Calculated properties

PBE run on bcc molybdenum finished: density of electronic states g(E) within roughly 0.2 eV on either side of the Fermi level = 0.624 states/eV per atom, average Fermi velocity = 7.857 10⁵ m/s
r2SCAN run on TlRbH2 [P4/mmm] finished: lowest ω_opt(Γ) (< 0 if imaginary) = -185.5 1/cm
optB88-vdW run on InSb2AlN4 [P3m1] finished: density of electronic states g(E) within roughly 0.2 eV on either side of the Fermi level = 0.438 states/eV per atom
PBEsol run on tetragonal AgBiOTe [P4/nmm, tetragonal] finished: volume = 20.5 Å³/atom